Crystal  System  Theory  Remark  Result
corundum (aluminum(III) oxide)  rhodium interstitial, charge state +3  r²SCAN  such values missed their lab check, which had only other elements  initial-state Al 2p core-level binding energy shift relative to the pristine crystal for an atom 1.1 Å from the defect center 1.83 eV; mean initial-state Al 2p binding energy shift of 3 atoms at 3.1 Å from the defect centre, relative to the pristine crystal 1.23 eV; initial-state Al 2p core-level binding energy shift relative to the pristine crystal for an atom 3.4 Å from the defect center 1.27 eV; initial-state Al 2p core-level binding energy shift relative to the pristine crystal for an atom 3.7 Å from the defect center 1.27 eV
AlN (aluminium nitride)  defect pair of germanium replacing aluminum and carbon replacing nitrogen, charge state 0  r²SCAN  such values missed their lab check, which had only other elements  mean initial-state Al 2p binding energy shift of 3 atoms at 2.4 Å from the defect centre, relative to the pristine crystal -0.48 eV; initial-state Al 2p core-level binding energy shift relative to the pristine crystal for an atom 2.9 Å from the defect center 0.16 eV; mean initial-state Al 2p binding energy shift of 2 atoms at 3.3 Å from the defect centre, relative to the pristine crystal 0.10 eV; mean initial-state Al 2p binding energy shift of 2 atoms at 3.7 Å from the defect centre, relative to the pristine crystal 0.11 eV